Simulation summary

Q: What does PET-MAD-S 1.6 (machine-learned potential) give for InAlPSb (Pmc21)?
A: The volume is 27.3 Å³/atom.